Compound; Space group; Theory; Mean density of states in a window of roughly ±0.2 eV centred on E_F [states/eV per atom]
V6AgAu; Pm-3; LDA; 1.790